Simulation summary

At the MS2 level, LaAu<sub>2</sub>Sn<sub>2</sub> [I4/mmm] (lattice fixed to that of LaAu<sub>2</sub>Ge<sub>2</sub>) shows a density of states within about 0.2 eV of the Fermi level of 0.275 states/eV per atom.

According to r²SCAN+SOC, Nb2W5 [R-3m] (+1% biaxial strain in the (0001) plane) has a density of states within about 0.2 eV of the Fermi level of 0.369 states/eV per atom, an energy relative to the unstrained cell of 4.361 meV/atom and a mean in-plane stress, positive in tension of 4.282 GPa.

At the r²SCAN+rVV10 level, TiGe [P-6m2] (on the lattice of SnGe) shows a density of states within about 0.2 eV of the Fermi level of 0.688 states/eV per atom, a spin polarisation near the Fermi level of 98.14 % and a largest spin moment on one atom of 0.598 μB.

According to HSE12s, Ag<sub>7</sub>Sn [Fm-3m] has a density of states within about 0.2 eV of the Fermi level of 0.260 states/eV per atom.

At the DFT (r2SCAN) level, Hf<sub>2</sub>GaC [R-3m] (lattice fixed to that of Ti<sub>2</sub>GaC) shows a density of states within about 0.2 eV of the Fermi level of 0.288 states/eV per atom, a mean Fermi velocity of 6.254 10⁵ m/s, a Drude plasma energy (mean over directions) of 5.055 eV, a Drude plasma energy (in the basal plane) of 5.575 eV, a Drude plasma energy (along c) of 3.807 eV and a resistivity times mean free path, ρλ (mean over directions) of 13.43 10⁻¹⁶ Ω m².

According to mBEEF, CdLa3Y2 [P4/mmm] has a density of states within about 0.2 eV of the Fermi level of 1.415 states/eV per atom.

At the DFT (r2SCAN) level, NiCuSb<sub>2</sub> [P-3m1] ((11-20) in-plane biaxial strain of +1%) shows a density of states within about 0.2 eV of the Fermi level of 0.359 states/eV per atom, a mean Fermi velocity of 7.645 10⁵ m/s, an energy relative to the unstrained cell of 1.795 meV/atom and a mean in-plane stress, positive in tension of 1.529 GPa.

At the DFT (LDA) level, Ag3BiTe4 [I-42m] shows a density of states within about 0.2 eV of the Fermi level of 0.525 states/eV per atom.

According to DFT (r2SCAN), LaFe<sub>2</sub>Ge<sub>2</sub> [I4/mmm] has a density of states within about 0.2 eV of the Fermi level of 0.698 states/eV per atom.

At the revTPSS level, HfScB<sub>4</sub> [P6/mmm] shows a density of states within about 0.2 eV of the Fermi level of 0.217 states/eV per atom.

According to r²SCAN+D3(BJ), TiMo<sub>6</sub> [R-3m] (lattice fixed to that of VMo<sub>6</sub>) has a density of states within about 0.2 eV of the Fermi level of 0.466 states/eV per atom.

According to DFT (LDA), LaOsH<sub>6</sub> [R-3m] has a density of states within about 0.2 eV of the Fermi level of 0.404 states/eV per atom and a largest spin moment on one atom of 0.000 μB.

At the DFT (LDA) level, TiHf2B6 [P6/mmm] shows a density of states within about 0.2 eV of the Fermi level of 0.120 states/eV per atom.

At the DFT (r2SCAN) level, MgSi [P2<sub>1</sub>/m] shows a density of states within about 0.2 eV of the Fermi level of 0.190 states/eV per atom, a mean Fermi velocity of 7.162 10⁵ m/s, a Drude plasma energy (mean over directions) of 3.900 eV and a resistivity times mean free path, ρλ (mean over directions) of 26.54 10⁻¹⁶ Ω m².

According to rSCAN, Hf<sub>2</sub>NbGa [P4/mmm] has a density of states within about 0.2 eV of the Fermi level of 0.934 states/eV per atom and a mean Fermi velocity of 3.880 10⁵ m/s.

According to r²SCAN+rVV10, RuRh<sub>4</sub>Al<sub>5</sub> [P4/mmm] has a density of states within about 0.2 eV of the Fermi level of 0.219 states/eV per atom.

At the r²SCAN+rVV10 level, ordered Sn<sub>0.3</sub>Si<sub>0.7</sub> [I-4m2] ((001) in-plane biaxial strain of -1%) shows a density of states within about 0.2 eV of the Fermi level of 0.118 states/eV per atom, an energy relative to the unstrained cell of 2.110 meV/atom and a mean in-plane stress, positive in tension of -1.390 GPa.

At the DFT (r2SCAN) level, Ba2MgAu [P3m1] shows a density of states within about 0.2 eV of the Fermi level of 1.076 states/eV per atom, a Drude plasma energy (mean over directions) of 2.667 eV, a Drude plasma energy (in the basal plane) of 2.642 eV, a Drude plasma energy (along c) of 2.717 eV, a resistivity times mean free path, ρλ (mean over directions) of 21.70 10⁻¹⁶ Ω m² and a resistivity times mean free path, ρλ (in the basal plane) of 23.43 10⁻¹⁶ Ω m².

At the DFT-PBEsol level, CaMgIn [P4/nmm] (at p = 4 GPa) shows a density of states within about 0.2 eV of the Fermi level of 0.401 states/eV per atom.

At the DFT (LDA) level, LaCuSb [P6<sub>3</sub>mc] (lattice fixed to that of LaPtSb) shows a density of states within about 0.2 eV of the Fermi level of 0.852 states/eV per atom.

At the DFT (r2SCAN) level, W<sub>3</sub>C<sub>2</sub> [R-3c] shows a density of states within about 0.2 eV of the Fermi level of 0.580 states/eV per atom.

According to hybrid DFT (HSE06), TiRuRhMg [F-43m] has a density of states within about 0.2 eV of the Fermi level of 0.456 states/eV per atom and a mean Fermi velocity of 6.619 10⁵ m/s.

At the HISS level, MgYCu2 [Fm-3m] shows a density of states within about 0.2 eV of the Fermi level of 0.715 states/eV per atom and a mean Fermi velocity of 5.523 10⁵ m/s.

According to DFT (LDA), Fe<sub>3</sub>Cu [I4/mmm] has a density of states within about 0.2 eV of the Fermi level of 1.143 states/eV per atom, a mean Fermi velocity of 2.503 10⁵ m/s, a spin polarisation near the Fermi level of -43.18 % and a largest spin moment on one atom of 2.411 μB.

According to hybrid DFT (HSE06), Ag4Si [Cmmm] (on the lattice of Pd4Si) has a density of states within about 0.2 eV of the Fermi level of 0.263 states/eV per atom.

According to DFT (LDA), Zr<sub>2</sub>PdAl<sub>2</sub> [P4/mbm] has a density of states within about 0.2 eV of the Fermi level of 0.482 states/eV per atom.

At the DFT-PBEsol level, InB3P2Sb2 [P-4m2] shows a density of states within about 0.2 eV of the Fermi level of 0.069 states/eV per atom, a shear modulus (Hill average) of 65.69 GPa, a Young's modulus (Hill average) of 161.9 GPa, an elastic constant C11 of 184.7 GPa, an elastic constant C12 of 44.04 GPa and an elastic constant C13 of 65.47 GPa.

At the DFT-PBEsol level, WMoRh2 [I4/mmm] shows a density of states within about 0.2 eV of the Fermi level of 0.497 states/eV per atom, a mean Fermi velocity of 6.997 10⁵ m/s, a shear modulus (Hill average) of 166.6 GPa, a Young's modulus (Hill average) of 423.9 GPa, an elastic constant C11 of 438.6 GPa and an elastic constant C12 of 281.7 GPa.

According to AM05+SOC, Ru<sub>4</sub>NiAu [P4/mmm] has a density of states within about 0.2 eV of the Fermi level of 1.229 states/eV per atom, a largest spin moment on one atom of 0.242 μB and a largest orbital moment on one atom, in size of 0.033 μB.

At the DFT-PBEsol level, Sc<sub>3</sub>MgGa<sub>2</sub> [P4/mmm] (lattice fixed to that of Sc<sub>3</sub>ZnGa<sub>2</sub>) shows a density of states within about 0.2 eV of the Fermi level of 0.607 states/eV per atom.

At the hybrid DFT (HSE06) level, Nb<sub>5</sub>Si [Cmmm] shows a density of states within about 0.2 eV of the Fermi level of 0.526 states/eV per atom.

At the DFT (r2SCAN) level, CaMgLaGa [F-43m] shows a density of states within about 0.2 eV of the Fermi level of 0.490 states/eV per atom, a mean Fermi velocity of 4.070 10⁵ m/s, a Drude plasma energy (mean over directions) of 3.010 eV and a resistivity times mean free path, ρλ (mean over directions) of 28.44 10⁻¹⁶ Ω m².